Relaxed structures from a DFT study of one S atom on free-standing graphene with a single C vacancy whose 3 rim atoms are replaced by N

They can include metastable forms, forms that only their symmetry keeps from distorting, and reference structures, such as a clean host or a free molecule. Many lattices were held, and may come from another functional. Learned potentials proposed many of the starting structures, and made any amorphous part.

A sheet (68 C, 3 N and 1 S atoms, net moment 1 μB), relaxed in r2SCAN+rVV10:
72
Lattice="14.7365 0 0 -7.3683 12.7622 0 0 0 14" pbc="T T F"
N 6.064 12.01 6.116
C 3.658 10.621 6.246
C 6.084 10.675 6.226
C 4.917 12.695 6.228
C 7.366 0.001 6.329
C 7.375 1.419 6.326
C 9.839 1.411 6.31
C 8.609 2.125 6.318
C 8.603 3.546 6.336
C 6.147 3.55 6.342
C 7.376 4.259 6.333
C 4.916 5.678 6.326
C 7.371 5.679 6.336
C 3.684 6.38 6.329
C 6.144 6.395 6.317
C 3.677 7.796 6.305
C 6.14 7.817 6.309
C 2.443 8.5 6.306
C 4.902 8.506 6.293
C 2.433 9.914 6.28
C 4.885 9.92 6.257
C 1.213 10.63 6.307
C 1.221 12.05 6.306
C 3.665 12.034 6.258
C 2.448 12.755 6.294
C 4.918 0.008 6.41
C 4.915 1.424 6.406
C 12.327 1.374 6.375
C 6.146 2.133 6.353
C 11.085 2.102 6.352
C 3.69 3.546 6.405
C 11.064 3.525 6.386
C 9.831 4.248 6.364
C 12.286 4.236 6.421
C 2.465 4.257 6.409
C 4.919 4.258 6.352
C -2.458 5.663 6.412
C -0.005 5.664 6.437
C 2.456 5.671 6.368
C 9.822 5.672 6.377
C -1.236 6.376 6.42
C 1.224 6.375 6.386
C 8.594 6.392 6.363
C 11.049 6.38 6.396
C -3.694 7.803 6.412
C -1.239 7.794 6.402
C 1.217 7.791 6.35
C 8.584 7.82 6.385
C -2.466 8.506 6.419
C -0.01 8.503 6.369
C 9.81 8.523 6.42
C 7.362 8.55 6.351
C -2.466 9.928 6.436
C -0.013 9.922 6.35
C 7.352 9.989 6.372
C -1.236 10.636 6.386
C -1.23 12.055 6.368
C 3.684 2.128 6.463
C -1.22 3.524 6.5
C 1.236 3.553 6.494
C 0 4.255 6.499
C -4.927 9.944 6.499
C -3.684 10.636 6.498
C -3.674 12.058 6.494
C 2.451 1.416 6.581
C -1.206 2.101 6.559
C 1.241 2.161 6.619
C -6.153 10.669 6.557
C -4.878 12.758 6.618
N 0.035 1.491 6.834
N -6.062 12.048 6.829
S 0.249 0.145 7.884

A sheet (68 C, 3 N and 1 S atoms, net moment 1 μB), relaxed in r2SCAN+rVV10:
72
Lattice="14.7365 0 0 -7.3683 12.7622 0 0 0 14" pbc="T T F"
N -6.071 12.029 6.017
C -3.685 6.381 6.145
C 8.593 6.395 6.137
C -3.681 7.798 6.124
C -1.224 7.793 6.14
C 8.594 7.819 6.122
C -4.908 8.512 6.115
C -2.45 8.502 6.119
C 0.004 8.504 6.144
C 7.37 8.558 6.142
C -4.894 9.928 6.098
C -2.441 9.918 6.112
C 0.005 9.922 6.142
C -3.667 10.627 6.103
C -1.221 10.632 6.13
C -6.097 10.687 6.075
C -3.669 12.039 6.135
C -1.224 12.052 6.145
C -4.923 12.703 6.127
C 7.369 0.002 6.162
C 9.82 0.002 6.222
C 4.899 1.414 6.165
C 7.366 1.419 6.168
C 9.831 1.42 6.24
C 3.653 2.108 6.205
C 6.13 2.126 6.161
C 8.599 2.129 6.194
C 3.676 3.532 6.201
C 6.136 3.547 6.166
C 8.595 3.549 6.183
C 11.054 3.539 6.245
C 2.454 4.244 6.206
C 4.908 4.25 6.173
C 7.365 4.26 6.163
C 9.822 4.254 6.191
C 12.275 4.253 6.227
C -2.457 5.67 6.174
C 0.002 5.668 6.214
C 2.456 5.666 6.175
C 4.914 5.674 6.16
C 7.367 5.68 6.15
C 9.821 5.677 6.153
C -1.228 6.376 6.173
C 1.232 6.377 6.179
C 3.685 6.38 6.158
C 6.142 6.394 6.153
C 1.232 7.794 6.156
C 3.687 7.799 6.158
C 6.147 7.82 6.157
C 2.457 8.504 6.16
C 4.915 8.515 6.167
C 2.452 9.922 6.178
C 4.907 9.933 6.211
C 7.375 9.99 6.156
C 1.229 10.634 6.165
C 3.676 10.632 6.22
C 1.229 12.054 6.178
C -2.451 12.758 6.155
C 2.413 1.385 6.262
C 11.07 2.118 6.306
C 1.224 3.539 6.302
C -1.231 3.553 6.312
C 0 4.259 6.297
C 6.119 10.681 6.266
C 3.673 12.047 6.259
C 12.307 1.405 6.43
C 1.213 2.128 6.435
N 6.061 12.024 6.433
C 4.912 12.721 6.387
C -1.229 2.156 6.491
N -0.012 1.554 6.821
S -0.072 0.349 7.983

A sheet (68 C, 3 N and 1 S atoms, net moment 1 μB), relaxed in r2SCAN+rVV10:
72
Lattice="14.7365 0 0 -7.3683 12.7622 0 0 0 14" pbc="T T F"
S -0.638 1.485 5.754
N 0.884 1.361 6.191
C 13.264 2.172 7.106
C 1.449 2.085 7.157
C -1.305 3.545 7.428
C 1.241 3.503 7.445
C -0.018 4.21 7.433
C 12.19 1.409 7.568
N 6.017 12.055 7.593
C 2.444 4.221 7.748
C -0.015 5.623 7.673
C 4.855 12.705 7.656
C 2.533 1.393 7.763
C 12.248 4.248 7.78
C 2.44 5.647 7.813
C 1.211 6.346 7.779
C -1.241 6.351 7.812
C 4.879 9.939 7.849
C 7.354 10.024 7.837
C 6.078 10.717 7.755
N -6.053 12.067 7.815
C 11.011 2.122 7.933
C 3.684 3.539 7.938
C 11.021 3.543 7.931
C -2.476 5.665 7.872
C 3.667 6.372 7.908
C -1.236 7.769 7.932
C 1.21 7.767 7.893
C 3.667 7.792 7.91
C 6.13 7.838 7.93
C 2.432 8.486 7.93
C 4.892 8.52 7.899
C 7.353 8.59 7.917
C 3.645 10.624 7.914
C -6.107 10.724 7.868
C 3.631 12.037 7.9
C -4.885 12.715 7.88
C 3.703 2.117 8.028
C 4.901 4.26 8.045
C 4.904 5.684 7.983
C 9.802 5.689 8.03
C 6.128 6.411 8.001
C 8.576 6.414 8.034
C 11.036 6.384 7.978
C -3.696 7.8 7.993
C 8.577 7.842 7.975
C -4.923 8.527 7.977
C -2.459 8.489 8.007
C -0.012 8.483 7.959
C -4.907 9.945 7.96
C 2.425 9.904 7.983
C 9.797 1.415 8.105
C 7.352 4.274 8.149
C 9.801 4.265 8.059
C 7.353 5.695 8.066
C -2.449 9.906 8.081
C -0.01 9.901 8.068
C -3.671 10.625 8.053
C -1.231 10.617 8.13
C 1.21 10.617 8.071
C -3.655 12.035 8.071
C 1.211 12.041 8.142
C 2.424 12.755 8.062
C 4.923 1.415 8.2
C 7.36 1.417 8.246
C 6.136 2.133 8.233
C 8.582 2.132 8.197
C 6.129 3.557 8.165
C 8.58 3.557 8.158
C -1.227 12.04 8.205
C -2.444 12.755 8.183
C -0.008 12.757 8.224

A sheet (68 C, 3 N and 1 S atoms, net moment 1 μB), relaxed in r2SCAN+rVV10:
72
Lattice="14.7365 0 0 -7.3683 12.7622 0 0 0 14" pbc="T T F"
N 0.228 1.453 6.171
C 1.331 2.126 6.724
C 2.517 1.39 6.978
C 1.249 3.517 7.067
N -6.021 12.019 7.093
C -4.858 12.709 7.051
C 3.71 2.116 7.179
C 3.699 3.545 7.206
C 2.468 4.246 7.186
C -3.638 12.029 7.211
C 4.927 1.413 7.306
C -0.002 4.176 7.322
C 4.914 4.269 7.322
C 2.465 5.666 7.306
C 1.226 6.348 7.348
C -4.88 9.926 7.323
C -3.649 10.617 7.302
C -6.075 10.692 7.279
C -2.433 12.755 7.305
C 6.131 2.137 7.416
C 6.134 3.561 7.411
C -0.001 5.606 7.381
C 4.919 5.695 7.363
C 3.69 6.397 7.357
C 6.141 6.42 7.421
C 1.229 7.77 7.411
C 3.694 7.821 7.415
C 8.59 7.84 7.435
C 6.149 7.853 7.433
C -4.9 8.512 7.41
C -2.443 8.481 7.437
C 0.002 8.48 7.443
C 2.452 8.498 7.44
C 4.924 8.558 7.443
C 7.369 8.589 7.427
C -2.433 9.899 7.388
C 7.378 10.036 7.409
C -1.219 10.617 7.423
C -1.224 12.039 7.415
C 7.35 -0.001 7.508
C 7.341 1.421 7.515
C 7.352 4.28 7.491
C -2.457 5.635 7.53
C 7.359 5.703 7.467
C 9.808 5.688 7.542
C -1.224 6.335 7.468
C 8.585 6.416 7.486
C 11.053 6.365 7.516
C -3.678 7.785 7.452
C -1.22 7.76 7.453
C 0.002 9.902 7.466
C 2.446 9.917 7.51
C 4.922 9.99 7.505
C 1.216 10.623 7.52
C 6.145 10.75 7.506
S -0.107 0.807 7.63
C 8.549 2.143 7.602
C -1.234 3.461 7.586
C 8.569 3.563 7.582
C 12.277 4.21 7.619
C 9.797 4.271 7.615
C 3.658 10.639 7.557
C 1.197 12.045 7.571
N 6.027 12.161 7.63
C 9.765 0.005 7.657
C 12.166 0.002 7.723
C 9.752 1.424 7.684
C 11.015 3.547 7.689
C 3.614 12.049 7.653
C 12.151 1.414 7.829
C 10.957 2.138 7.752
C 13.376 2.052 7.803
